First-principles data

aqueous [CrOF4(OH)]⁻, octahedral, singlet by ωB97M-V/SMD//B3LYP-D4 with no outer waters -> ε_HOMO -11.750 eV, energy of the lowest unoccupied molecular orbital (which may be diffuse) -3.063 eV, solvation energy from a continuum solvent model -240.1 kJ mol⁻¹, dipole moment about the center of mass 4.64 D
aqueous-phase [Ti(C2H5NO2)(OH)3(H2O)2]+, distorted octahedral, singlet, ligand bound by 1 carboxyl O, protonated at amine N; ligand, in any protonation state: glycinate by ωB97M-V/SMD//B3LYP-D4 with no outer waters -> ε_HOMO -10.666 eV, energy of the lowest unoccupied molecular orbital (which may be diffuse) 0.275 eV, solvation energy from a continuum solvent model -395.9 kJ mol⁻¹, dipole moment about the center of mass 16.82 D